Computed values

## Pt5Fe in P-62m, #189
DFT (r2SCAN) results
density of states at the Fermi level: 0.68 per eV per atom

## LaGdO2 in R-3m
DFT (r2SCAN) results
density of states at the Fermi level: 0.27 per eV per atom